aminated monoclinic HfO2(001), with 3.8 bridging NH2 and 3.8 bridging OH per nm², band of the bend of OH bonded to two Hf (the lower in wavenumber of 2 such; 4 modes per cell), A_cell = 1.1 nm² by DFT (PBEsol) (remark: such values missed their lab check in r2SCAN+rVV10) => intensity-weighted mean harmonic frequency 887 1/cm
Si, boron–vacancy pair, charge +1, C3v symmetry, local vibrational mode: the only one, 2-fold degenerate by HSE06 at r2SCAN's lattice => harmonic mode frequency ω (64-site supercell, Brillouin zone sampled at one point) 697 1/cm
β-Si3N4, interstitial nitrogen, charge +2, Cs symmetry, local vibrational mode: the only one, mainly a stretch of N-N by PBEsol at r2SCAN's lattice => mode frequency (harmonic) 1877 1/cm
hydroxylated α-Al2O3(0001) (15.3 bridging OH/nm²), band of the antisymmetric Si-Cl stretch of Cl bonded to Si (mixed with the skeletal bend at Si bonded to three Cl and O; 2 modes per cell) at the reacting site after the step O-H* + SiCl4 → O-SiCl3* + HCl, A_cell = 1.4 nm² by rev-vdW-DF2 (remark: such values missed their lab check in r2SCAN+rVV10; the product may have lower forms; less sure, as it couples to atoms that were held) => intensity-weighted mean harmonic frequency 517 1/cm
hydroxylated α-cristobalite SiO2(101) (single silanols, 4.9 OH/nm²), band of the O-C stretch of CH3 bonded to O (the 2nd highest in wavenumber of 3 such; one mode per cell) at the reacting site after the step O-H* + Hf(OMe)4 → O-Hf(OMe)3* + MeOH, A_cell = 1.6 nm² by rev-vdW-DF2 (remark: such values missed their lab check in r2SCAN+rVV10; the product may have lower forms) => harmonic normal-mode frequency 1082 1/cm
4H-SiC, defect pair of interstitial oxygen and an aluminum substitutional on silicon, 4H polytype, charge -1, Cs symmetry, local vibrational mode: the only one, an asymmetric C-O-Si stretch by DFT (r2SCAN) => mode frequency (harmonic) 1250 1/cm, harmonic wavenumber after ¹⁶O → ¹⁸O isotopic substitution of the defect's oxygen 1205 1/cm, harmonic vibrational frequency with carbon-13 substituted for carbon-12 at a neighbouring site 1.42 Å from the defect's oxygen atom 1238 1/cm